First-principles data

## I4/mcm Cr5B3(001) on P4/nmm WO3(001)
r²SCAN+rVV10 with HSE06 band edges results
remark: this method failed a lab check: a barrier's change between two metals on one substrate
Φ$_{Bn}$: -1.11 eV
Φ$_{Bp}$: 2.78 eV